Simulation summary

- EuHgPb (P6₃mc, No. 186): HSE06 theoretical band-gap energy 0.00 eV
- Ta₄W, (100) surface slab, ~7 Å thick ({210} of the parent cubic lattice), outermost Ta replaced by Nb: PBEsol theoretical band-gap energy 0.00 eV
- CeSbTe, (001) film, about 9 Å thick: WC theoretical band-gap energy 0.00 eV
- wolframite-type GaNbO₄(001) surface, 12.4 Å slab: PBEsol theoretical band-gap energy 2.65 eV